Q: What does PBE give for LaYAl2O6 (I-42m, No. 121)?
A: The volume per atom is 11 Å^3/atom.

Q: What does rev-vdW-DF2 give for VZr2Se6 (P-3m1, No. 164)?
A: The volume per atom is 23 Å^3/atom.

Task: estimate the PBEsol result for Hf2Nb2VC5 (R3m, No. 160) (at 3 GPa).
Answer: volume per atom 11 Å^3/atom

Task: estimate the PBE result for Ba3SnTi2O9 (P4/mmm, No. 123) (at 8 GPa).
Answer: volume per atom 13 Å^3/atom